Simulation summary

a (001)-oriented CrB-type GeY surface in Cmcm (outermost layer GeY, subsurface GeY) was studied in DFT (r2SCAN), where its scalar surface stress ½ Tr f (positive if tensile) equals 2.2 N/m.